First-principles data

monoclinic BiIn3Te6 (P21/m), 2D sheet, 1 layer / rVV10 / work function 4.6 eV
GeSi7 (P-4m2), Sb substituting for Ge, 1 in 4 / DFT (r2SCAN) / substitution energy 1.0 eV
Hg4Zn2Se3Te3 (Pm), Au substituting for Hg (site 4 of 4), 1 in 8 / hybrid DFT (HSE06) / computed gap between filled and empty levels 0.000 eV
monoclinic Ta7Mo (P2/m), neutral Mo(Ta) center (site 2 of 4), 32-atom cell, Ta-rich / DFT (r2SCAN) / defect formation energy 0.0 eV